Computed values

HSE06 predicts that P substituting for Te in ZrTe (space group P-6m2) (1 in 18) has a mean density of states in a window of roughly ±0.4 eV centred on E_F of 0.182 states/eV per atom.
PBEsol+DMFT gives a (100)-oriented surface of RbMoPO5Cl (space group P4/nmm, #129) (film thickness 12.9 Å) a largest long-lived d-shell local moment in the paramagnetic state of 0.947 μB and a largest instantaneous d-electron local moment of 1.702 μB.
r²SCAN gives a (110)-oriented surface of orthorhombic WP (film thickness 5.6 Å) a mean density of states in a window of roughly ±0.2 eV centred on E_F of 0.508 states/eV per atom.
HSEsol gives a neutral yttrium antisite on the palladium site (next to 3 Tl and 6 Y) in YPdTl (space group P31m, #157) (27-site supercell) a mean density of states in a window of roughly ±0.4 eV centred on E_F of 0.474 states/eV per atom.